Simulation summary

According to r2SCAN, FeNiIr4Ga2 in P4/mmm, No. 123 has an imaginary part of the interband dielectric function at 3 eV of 19 and an imaginary part of the interband dielectric function at 5 eV of 8.1. At the r2SCAN level, LaGa4Al2 in Immm shows an imaginary part of the interband dielectric function at 0.5 eV of 24, an imaginary part of the interband dielectric function at 0.75 eV of 36, an imaginary part of the interband dielectric function at 1 eV of 42, an imaginary part of the interband dielectric function at 1.25 eV of 49, an imaginary part of the interband dielectric function at 1.5 eV of 34 and an imaginary part of the interband dielectric function at 2 eV of 34. At the r2SCAN level, Nb4CuC2S in P-6m2 shows an imaginary part of the interband dielectric function at 0.5 eV of 68, an imaginary part of the interband dielectric function at 0.75 eV of 74, an imaginary part of the interband dielectric function at 1 eV of 70, an imaginary part of the interband dielectric function at 1.25 eV of 46, an imaginary part of the interband dielectric function at 1.5 eV of 28 and an imaginary part of the interband dielectric function at 2 eV of 17. According to r2SCAN, Sc2HfTaC4 in P2/m, No. 10 has an imaginary part of the interband dielectric function at 3 eV of 8.9 and an imaginary part of the interband dielectric function at 5 eV of 7.7. At the r2SCAN level, Cu4AuGe in Imma, No. 74 shows an imaginary part of the interband dielectric function at 0.5 eV of 77, an imaginary part of the interband dielectric function at 0.75 eV of 44, an imaginary part of the interband dielectric function at 1 eV of 40, an imaginary part of the interband dielectric function at 1.25 eV of 26, an imaginary part of the interband dielectric function at 1.5 eV of 19 and an imaginary part of the interband dielectric function at 2 eV of 12. At the r2SCAN level, YZr2Ni in P4mm shows an imaginary part of the interband dielectric function at 3 eV of 11 and an imaginary part of the interband dielectric function at 5 eV of 7.4. According to r2SCAN, Ca6Pd5Au in Immm, No. 71 has an imaginary part of the interband dielectric function at 0.5 eV of 21, an imaginary part of the interband dielectric function at 0.75 eV of 40, an imaginary part of the interband dielectric function at 1 eV of 58, an imaginary part of the interband dielectric function at 1.25 eV of 42, an imaginary part of the interband dielectric function at 1.5 eV of 20 and an imaginary part of the interband dielectric function at 2 eV of 7.4. At the r2SCAN level, V8Mn in I4/mmm shows an imaginary part of the interband dielectric function at 0.5 eV of 67, an imaginary part of the interband dielectric function at 0.75 eV of 33, an imaginary part of the interband dielectric function at 1 eV of 21, an imaginary part of the interband dielectric function at 1.25 eV of 22, an imaginary part of the interband dielectric function at 1.5 eV of 26 and an imaginary part of the interband dielectric function at 2 eV of 26.